{"compound": "NbN", "space_group": "Fm-3m", "system": "in uniaxial strain normal to (111), lateral lattice held", "method": "DFT-PBEsol", "remark": "in r2SCAN the structure is unstable, or nearly so, even before it's strained", "σ_true at 54% tensile strain [GPa]": 85.6, "σ_true at 57% tensile strain [GPa]": 84.9, "σ_true at 60% tensile strain [GPa]": 83.6}
{"compound": "non-crystalline Ga-Zn oxide of metal composition Ga:Zn = 1:5", "system": "Ga atom (bonded to 4 O; 3.30 Å from the defect) at interstitial H (charge -1; as H on metal; nearest metals Zn at 1.6 Å, Zn at 1.7 Å, Zn at 2.8 Å, Zn at 3.1 Å and Zn at 3.2 Å)", "method": "HSE06 on r²SCAN geometries", "remark": "such values missed their lab check; a learned potential made the glass; usually not the lowest form at this charge; includes a lasting rearrangement of the glass", "C_Q(⁷¹Ga) [MHz]": 12.8}
{"compound": "α-quartz SiO2(10-10) bearing 7.6 vicinal Si-OH per nm²", "system": "Cl atom (bonded to B; accepting an H bond from O; one of 3 alike) of intact adsorbed BCl3, coverage 0.76 per nm²", "method": "r²SCAN ΔSCF on r²SCAN+rVV10 geometries", "remark": "not checked against measurements", "Cl 2p3/2 XPS chemical shift referenced to the Cl atom bonded to B in the free BCl3 molecule [eV]": -1.88, "Cl 2p3/2 CLS in the initial-state approximation, relative to Cl bonded to B in isolated BCl3 molecules [eV]": -0.96, "final-state contribution to the Cl 2p3/2 core-level shift relative to Cl bonded to B in gas-phase BCl3 [eV]": -0.92}
{"compound": "RhAl (rhodium aluminide)", "space_group": "Pm-3m", "system": "neutral vacancy on the rhodium sublattice (V_Rh)", "method": "DFT-r2SCAN", "remark": "not checked against measurements", "formation energy relative to bulk Rh [eV]": 1.98}
{"compound": "amorphous In-Zn oxide (In:Zn = 1:5)", "system": "Zn atom (bonded to 4 O; 3.84 Å from the defect) at an O vacancy (charge 0; the missing O was bonded to 2 In and 2 Zn; nearest metals In at 1.7 Å, Zn at 1.9 Å, Zn at 2.1 Å, In at 2.9 Å and Zn at 3.2 Å)", "method": "DFT-r2SCAN", "remark": "such values missed their lab check; a learned potential made the glass; it may ionize in a larger cell", "C_Q(⁶⁷Zn) [MHz]": 15.0, "electric field gradient asymmetry parameter": 0.68}
{"compound": "aqueous conversion of [Ge(C2O4)2(OH)(H2O)]⁻ (octahedral, singlet, ligand bound by 4 carboxyl O) to [Ge(C2O4)2(OH)]⁻ (trigonal bipyramidal, singlet, ligand bound by 4 carboxyl O)", "system": "balanced by liquid water; ligand, in any protonation state: oxalate", "method": "LC-ωPBE-D3(BJ)/SMD//B3LYP-D4 with no outer waters", "remark": "not checked against measurements", "standard Gibbs energy change (ΔG°, 25 °C) [kJ mol⁻¹]": 6.7}
{"compound": "wurtzite gallium(III) nitride", "space_group": "P6_3mc", "system": "germanium atom occupying a gallium lattice site next to a vacancy on the gallium sublattice (Ge_Ga–V_Ga), net spin 2 μB at charge 0 and 1 μB at charge -1", "method": "DFT-r2SCAN", "remark": "such values missed their lab check", "emission linewidth at 0 K for electron capture by the 0 charge state [eV]": 0.32, "emission FWHM at 0 K for hole capture in charge state -1 [eV]": 0.33}
{"compound": "TiB2 (titanium diboride)", "space_group": "P6/mmm", "system": "vacancy-assisted rhenium migration, on Ti's site, paired with a vacancy of Ti", "method": "PBEsol on r²SCAN geometries", "remark": "not checked against measurements; may not be converged with the cell's size", "solute–vacancy binding energy (positive = attractive) [eV]": 0.81}
{"compound": "GaMe3 adsorbed on hydroxylated α-Al2O3(0001), with 5.1 terminal OH and 5.1 bridging OH per nm²", "system": "coverage 0.73 per nm², intact", "method": "HSE06-D3//r²SCAN+rVV10", "remark": "not checked against measurements", "E_ads (negative for stable adsorption) [eV]": -0.99}
{"compound": "NH2/NH-terminated β-Si3N4(0001) (6.0 NH2 nm⁻², 6.0 NH nm⁻²)", "system": "band of the symmetric N-H stretch of weakly hydrogen-bonded NH2 bonded to Si (5 modes per cell) at the reacting site after the step N-H* + MoF6 → N-MoF5* + HF, 1.5 nm² cell", "method": "r²SCAN+rVV10", "remark": "such values missed their lab check in r2SCAN+rVV10; other bonds also changed, which the equation doesn't show; the product may have lower forms", "intensity-weighted centroid of the harmonic frequencies [cm⁻¹]": 3516, "harmonic freq. (deuterated, H → D) [cm⁻¹]": 2543}
{"compound": "O-vacancy defect close to the HfO2-on-GaAs(001) interface (GaAs termination: Ga)", "system": "0.4 Å into the amorphous HfO2 from interface 2, the lower cation-terminated (001) face of GaAs against HfO2, at a site bonded to 2 Ga + 1 Hf", "method": "HISS", "remark": "one site in one model; a lower structure may be missing; the same calculation in HSE06 missed its lab check", "(+2/0) charge transition level above the VBM of GaAs [eV]": 0.28}
{"compound": "non-crystalline In-Zn oxide of metal composition In:Zn = 1:1", "system": "Zn atom (bonded to 4 O; 3.99 Å from the defect) at an O vacancy with one H 3.4 Å away (charge -1; as H on metal; the missing O was bonded to 3 In and 1 Zn; the metals nearest to the vacant site are Zn at 1.6 Å, In at 1.9 Å, In at 1.9 Å, In at 2.8 Å and In at 3.4 Å)", "method": "HSE06 on r²SCAN geometries", "remark": "such values missed their lab check; a learned potential made the glass; it may ionize in a larger cell; metals trap two of the electrons, and in HSE06 such forms are almost never as stable as charge +1; the sign means little, as η is near 1", "C_Q(⁶⁷Zn) [MHz]": 16.3}